DFT results

Q: What does HSE06 give for the (11-20) surface of KUF6 (space group R-3) (11.5 Å film)?
A: The magnetic moment is 0.12 μB per atom.

Task: estimate the HSE06 result for Mg₅VO₆ (space group C2/m, #12).
Answer: magnetic moment 0.25 μB per atom

Task: estimate the PBEsol+SOC result for the (0 0 1) Fe₂Al surface (space group I4₁/amd, #141) (16.7 Å film).
Answer: magnetic moment 1.37 μB per atom

Task: estimate the r2SCAN result for the (1 1 0) ScHfRhCo surface (space group F4̄3m, #216) (8.9 Å film).
Answer: magnetic moment 0.16 μB per atom

Task: estimate the HSEsol result for Cr₃Al₄ (space group I4/mmm, #139).
Answer: magnetic moment 0.28 μB per atom

Task: estimate the PBEsol result for LaCeCoNiN (space group Imma, #74).
Answer: magnetic moment 0.16 μB per atom

Q: What does HSE03 give for the (311) surface of L12 FePd3 (space group Pm-3m) (5.8 Å film) (remark: doubtful: the cells may be in different spin or electronic states, so their differences needn't come from the stated change)?
A: The magnetic moment is 1.10 μB per atom.

Q: What does MS1 give for a two-dimensional structure of UNI (space group P4/nmm, #129) (2 layers)?
A: The magnetic moment is 0.67 μB per atom.

Q: What does PBEsol give for a film with its surfaces parallel to the (111) planes of Hf₂Co₆B (about 9 Å thick (on the ordered crystal's own axes))?
A: The magnetic moment is 0.38 μB per atom.

Task: estimate the rev-vdW-DF2 result for MnNiSe3S (space group Cm).
Answer: magnetic moment 0.41 μB per atom

Task: estimate the PBEsol result for Hf₂Ir₂CoNiAlGa (space group I2₁2₁2₁, #24).
Answer: magnetic moment 0.14 μB per atom

Q: What does LDA give for Co₂Cu₂Ni (space group C2/m, #12)?
A: The magnetic moment is 0.73 μB per atom.

Q: What does HSE06 give for CrPd₄ (space group I4/m, #87) (remark: not the ground state)?
A: The magnetic moment is 0.73 μB per atom.

Task: estimate the PBEsol+SOC result for the (112̄0) LiDySe₂ surface (space group R3̄m, #166) (4.0 Å film).
Answer: magnetic moment 1.23 μB per atom

Task: estimate the LDA result for the (0 0 1) FePt₂ surface (space group I4/mmm, #139) (22.6 Å film).
Answer: magnetic moment 1.20 μB per atom

Task: estimate the PBEsol+SOC result for Eu2O2S (space group P-3m1).
Answer: magnetic moment 2.38 μB per atom